DFT results

rhombohedral NbIO₆(011̄2) slab in R3̄, #148 / r2SCAN+rVV10 / semilocal ionisation energy 9.54 eV / semilocal electron affinity 7.30 eV
half-Heusler HfRhSb in F-43m, (110) surface / r2SCAN+rVV10 / semilocal ionisation energy 4.35 eV / semilocal electron affinity 3.10 eV
tetragonal ZnAl₂Te₄(100) slab in I4̄, #82, atoms: as cut / r2SCAN+rVV10 / semilocal ionisation energy 6.13 eV / semilocal electron affinity 4.23 eV
Na2CdBr2F2 in I4/mmm, (112) surface / r2SCAN+rVV10 / semilocal ionisation energy 7.14 eV / semilocal electron affinity 3.49 eV
monoclinic Nb₂WO₆(SeO₃)₂(001) slab in C2, #5 / r2SCAN+rVV10 / semilocal ionisation energy 6.76 eV / semilocal electron affinity 3.14 eV
tetragonal BiOCl(001) slab in P4/nmm, #129 / r2SCAN+rVV10 / semilocal ionisation energy 7.80 eV / semilocal electron affinity 4.80 eV
monoclinic TlBiO₂(NO₃)₂(010) slab in P2/c, #13 / r2SCAN+rVV10 / semilocal ionisation energy 8.55 eV / semilocal electron affinity 6.60 eV
monoclinic PbVO₃Cl(100) slab in P2₁/c, #14 / r2SCAN+rVV10 / semilocal ionisation energy 7.64 eV / semilocal electron affinity 5.65 eV
TaOI2 in C2/m, (100) surface / r2SCAN+rVV10 / semilocal ionisation energy 5.12 eV / semilocal electron affinity 4.02 eV
rhombohedral PbPtF₆(112̄0) slab in R3̄, #148 / r2SCAN+rVV10 / semilocal ionisation energy 8.59 eV / semilocal electron affinity 6.04 eV
monoclinic SbO(PO₄) in C2/c, #15, (110) surface plane / r2SCAN+rVV10 / semilocal ionisation energy 11.20 eV / semilocal electron affinity 7.43 eV
tetragonal Tl₅Se₂Br(001) slab in I4/mcm, #140 / r2SCAN+rVV10 / semilocal ionisation energy 3.99 eV / semilocal electron affinity 3.73 eV